Simulation summary

compound	symmetry	functional	magnetization M [μ_B/atom]
cubic Ba2AlSbO6	Fm-3m	hybrid DFT (HSE06)	0.00
NaIO3	Pnma	DFT (r2SCAN)	0.00
AgO	Pm-3n	DFT (r2SCAN)	0.00
monoclinic VO2F	Cc	DFT (PBEsol)	0.00
tetragonal lithium strontium copper hydride LiSr2CuH6	I4/mmm	DFT (r2SCAN)	0.00
monoclinic sodium yttrium iridium iodide Na3Y4Ir2I6	Pm	r2SCAN+rVV10	0.00
tetragonal potassium bismuth titanium oxide KBiTi2O6	P4mm	DFT (PBEsol)	0.00
tetragonal ordered CsCdI0.5Br2.5	I422	r2SCAN+rVV10	0.00